{"formula": "Ca2Cu3", "sg": "#164", "xc": "MS1", "density of states within about 0.2 eV of the Fermi level [states/eV per atom]": 0.515}
{"formula": "Rh2ZnSi2", "sg": "P4/mbm", "xc": "HISS", "remark": "doubtful: it relaxed to a cell whose proportions differ from the given one's by over 8%", "volume [Å³ per atom]": 13.3}
{"formula": "Ga5N4As", "sg": "Imm2", "xc": "r²SCAN", "formation energy [eV per atom]": -0.41}
{"formula": "Ta2O5", "sg": "Pmmn", "case": "-3% uniaxial strain along [010]", "xc": "r²SCAN", "remark": "without LO-TO splitting", "highest zone-center phonon [cm⁻¹]": 1053}
{"formula": "PbZrO3", "sg": "Cm", "xc": "SevenNet-0 (machine-learned potential)", "formation energy [eV per atom]": -2.46}
{"formula": "BaLaCu2Ge2", "sg": "#99", "xc": "GGA-PBEsol", "formation energy [eV per atom]": -0.48}
{"formula": "Pt5Ga", "sg": "#2", "xc": "r²SCAN", "lattice constant a [Å]": 3.973, "lattice constant b [Å]": 4.778, "lattice constant c [Å]": 5.525, "density [g/cm³]": 19.16, "mean distance to the nearest neighbour [Å]": 2.717, "mean distance from Ga to its 12 nearest neighbours [Å]": 2.762}
{"formula": "WS2", "sg": "#166", "xc": "rVV10", "density of states within about 0.2 eV of the Fermi level [states/eV per atom]": 0.408, "mean Fermi velocity [10⁵ m/s]": 4.352}
{"formula": "TaNiCuSi2", "sg": "#119", "xc": "HSE", "bulk modulus [GPa]": 201}
{"formula": "MgCdZn2Te4", "sg": "I-42m", "xc": "GGA-PBEsol", "remark": "doubtful", "mean electronic relative permittivity": 8.000, "mean lattice thermal conductivity at 300 K [W/(m K)]": 5.979, "lattice thermal conductivity across the c axis at 300 K [W/(m K)]": 6.159, "lattice thermal conductivity along the c axis at 300 K [W/(m K)]": 5.617, "mean lattice thermal conductivity at 300 K with a single isotope of each element [W/(m K)]": 6.112, "long-wavelength refractive index (mean over directions)": 2.828}
{"formula": "SrCuIrGe2", "sg": "I-4m2", "xc": "GGA-PBEsol", "resistivity times mean free path, ρλ (in the basal plane) [10⁻¹⁶ Ω m²]": 12.53, "resistivity times mean free path, ρλ (along c) [10⁻¹⁶ Ω m²]": 14.40, "Poisson's ratio (Hill average)": 0.319, "longitudinal speed of sound in a polycrystal [km/s]": 3.998, "transverse speed of sound in a polycrystal [km/s]": 2.062, "elastic Debye temperature [K]": 259.9}
{"formula": "BaTiO3", "sg": "#148", "xc": "AK13", "mean electronic relative permittivity": 4.448, "long-wavelength refractive index (mean over directions)": 2.109, "birefringence (extraordinary less ordinary index)": -0.172, "experimental value": "BaTiO3 (P4mm): electronic permittivity 5.8 (from n squared), size of the birefringence 0.07 (single crystal); BaTiO3 (perovskite): refractive index 2.4 (optical)"}